crystal; space group; system; functional; remark; result; experiment
LiGaS2 (lithium thiogallate); P-3m1; P_{S}, 1 in 18; PBEsol; doubtful: the moment doesn't fit the electron count, so bands are partly filled on this k-mesh; "net spin moment of the cell 0.770 μB; largest spin moment on one atom 0.128 μB"; -
FeNiB2; Pmn2_1; -; PBEsol; -; density of states within about 0.4 eV of the Fermi level 0.484 states/eV per atom; -
TaCo2Cu; P3m1; -; EAM (force field); -; volume 12.9 Å³ per atom; -
Ti2SiGe; P-6m2; -; PBEsol; -; formation energy -0.44 eV per atom; -
CdInAlO4; R3m; (11-20) slab, 5.0 Å film; PW91; -; ionization energy 5.57 eV; -
Cu2Al3; P-3m1; (0001) slab, 15.2 Å film; revPBE; -; density of states within about 0.2 eV of the Fermi level 0.332 states/eV per atom; -
ordered Ga0.2Al0.8As; Imm2; (100) slab, 6.1 Å film; RPBE; -; electron affinity 4.77 eV; -
SrGaAl2As; P3m1; -; SevenNet-l3i5 (machine-learned potential); -; "shear modulus (Hill average) 14.57 GPa; Young's modulus (Hill average) 39.80 GPa; elastic constant C11 69.97 GPa; elastic constant C12 40.68 GPa; elastic constant C13 37.58 GPa; elastic constant C33 73.67 GPa"; -
GeSi5N8; I-4; neutral N vacancy (next to 1 Ge and 2 Si), 28-atom cell, from the pure elements; PET-OMat-S (machine-learned potential); -; formation energy 3.59 eV; -
Si6CSnGe4; Cm; -; SevenNet-0 (machine-learned potential); -; "shear modulus (Hill average) 25.24 GPa; Young's modulus (Hill average) 67.59 GPa; highest zone-centre vibration of the computed cell 614.5 cm⁻¹"; -
ordered Zr0.5Ti0.5WC2; C2/m; (010) slab, 4.7 Å film; PBE; -; density of states within about 0.2 eV of the Fermi level 0.507 states/eV per atom; -
ordered TiW0.5Mo0.5Si2; Pmm2; Ge_{Si} (next to 1 Mo, 6 Si, 4 Ti and 1 W), under +1.5% of biaxial strain in the (001) plane (on the ordered crystal's own axes), 12.5% Ge; PBEsol; -; "lattice constant a 3.095 Å; lattice constant b 8.126 Å; lattice constant c 4.661 Å; mean distance from the doped site to its 12 nearest neighbours 2.778 Å; change in volume per atom 0.900 %"; -
Al5InTeSe3S2; -; sheet; PBEsol; doubtful: the cell and its end members may not have kept one structure; energy of mixing from In6TeSe3S2 and Al6TeSe3S2 as such sheets -1.246 meV/atom; -
SnS; Pnma; (010) surface, 8.0 Å film; HSE03; -; calculated band gap 1.49 eV; bulk SnS (herzenbergite, Pnma): band gap = 1.1 eV (indirect)
Au; Fm-3m; (111) surface, 7.1 Å film; PBE; -; work function 5.18 eV; work function = 5.33 eV (single crystal, (111) face, recommended from several methods)
CdGa2GeN4; I-4; under +1.5% of biaxial strain in the (001) plane; PBEsol; -; "lattice constant a 4.660 Å; lattice constant c 9.077 Å"; -
Mg2TiGeO6; R3; neutral V_{Mg} (site 2 of 2), 40-atom cell, from the pure elements; BLYP; doubtful: it includes the strain energy of another functional's geometry; formation energy 9.02 eV; -
Ga2CS; R3m; (11-20) slab, 8.8 Å film; PBEsol; -; "mean distance to the nearest neighbour 2.063 Å; distance between the film's outermost nuclei 7.482 Å; shortest distance between two atoms 1.914 Å"; -
Pb6TeS2Se3; Cm; -; revTPSS; -; volume 29.2 Å³ per atom; -
CoB (cobalt monoboride); Pnma; (001) slab, 7.8 Å film; PBE; -; density of states within about 0.2 eV of the Fermi level 0.725 states/eV per atom; -
Al5GaSe3S3; -; sheet; PBE; doubtful; hole mass (harmonic mean over directions) 2.992 m_e; -
LaIrSi3; I4mm; neutral La interstitial, 25-atom cell, from the pure elements; PET-MAD-S 1.6 (machine-learned potential); -; formation energy 5.54 eV; -
ordered Sn0.25Si0.25Ge0.5; R3m; (11-20) slab, 8.2 Å film, hydrogen-capped; PBEsol; -; ionization energy 4.52 eV; -
lonsdaleite (carbon); -; (10-11) slab, 12.5 Å film, hydrogen-capped; HSE06@PBE; -; calculated band gap 2.90 eV; bulk C (diamond, Fd-3m): band gap = 5.5 eV (298 K)